Within DD-PBE0 on HSE06 geometries, Pt_Si–B_Si in diamond cubic silicon (charge 0, spin 1/2, about C3v symmetry, nucleus: Pt with 1 B at 2.16 Å and 3 Si at 2.38 Å, part of the defect, 2.16 Å from the atom with the most spin) (remark: transition-metal guests' couplings missed their lab check) is found to have an isotropic ¹⁹⁵Pt hyperfine coupling a of 1245 MHz and an axial ¹⁹⁵Pt hyperfine coupling b (A∥ = a + 2b) of 228 MHz.
Within r²SCAN on HSE06 geometries, the Pt_Si defect in alpha-quartz silica (charge 0, spin 1, about C2 symmetry, nucleus: Pt with 4 O at 1.87 to 1.89 Å, part of the defect and with the most spin) (remark: transition-metal guests' couplings missed their lab check; much of the isotropic part may be the PAW potential's error; the orbital term is left out, and may be large; in a test radical the isotropic part was over 25% off the all-electron value) is found to have an isotropic ¹⁹⁵Pt hyperfine coupling a of -321 MHz.